First-principles data

| Formula | Case | Functional | Remark | Result |
|---|---|---|---|---|
| reaction Ru(dmpd)2* → Ru(CH3C(CH)CHC(CH2)CH3)(dmpd)* + H* on Ru(0001) precovered with 7.5 CO per nm² | 1.59 nm² cell, dmpd: 2,4-dimethylpentadienyl | harmonic transition-state theory on rev-vdW-DF2 | this method missed its lab check on clean surfaces' barriers; may be too fast, as any rise to the separated fragments isn't counted | log10(k1/s⁻¹), forward step, T = 200 °C 5.4; log10(k1/s⁻¹), forward step, T = 300 °C 6.7; log10(k1/s⁻¹), forward step, T = 400 °C 7.6 |
| non-crystalline SiOₓ of composition x = 1.75 (Si40O70 cell) | one HF molecule, at one cell's lowest site, centred 2.61 Å from the nearest atom of the undisturbed glass, closest contact H to O 1.67 Å | r2SCAN on r2SCAN+rVV10 geometries | not checked against measurements; the glass is a bond-switching model | solution energy (relative to the free gas, negative if bound) -0.52 eV |
| a-In-Ga-O (cation ratio In:Ga = 1:1) | In atom (bonded to 6 O; to 7 O without the defect; 2.21 Å from the defect) at an O vacancy holding one H (charge -1; as H on metal; the missing O was bonded to 2 In and 2 Ga; nearest metals Ga at 1.9 Å, In at 2.1 Å, In at 2.2 Å, Ga at 2.3 Å and Ga at 3.6 Å) | r²SCAN | such values missed their lab check, which had only other elements; a learned potential made the glass; metals trap two of the electrons, and in HSE06 such forms are almost never as stable as charge +1 | indium-115 quadrupolar coupling C_Q -114 MHz; quadrupolar asymmetry 0.46 |
| Hf0.5Zr0.5O2:Be (Pca2₁, 3.12% cation-site substitution, 1.56% of O sites vacant for charge balance) | (111) film at -2% biaxial strain, one quasi-random Zr16Hf15BeO63 cell, uniform polarization reversal with the polar and spacer layers swapping roles | r2SCAN+rVV10 | - | volume per cation site (TS) 33.33 Å^3; theoretical band gap (at the transition state) 4.45 eV |